{"formula": "monoclinic HfO2 (-111) slab, initially bare and then modified by exchanging O for 2 Br (5.3 per nm²)", "case": "recoil ejection of HfBr2 from the surface, HfBr2 pushed outward along the surface normal as a whole, 3 Hf-Br and 1 Hf-O bonds to the substrate, Hf 2.07 Å under the highest atom, 1.31 nm² surface cell, 0 K", "xc": "r2SCAN", "mean Bader charge of the O bonded to it (before the kick) [e]": -1.20}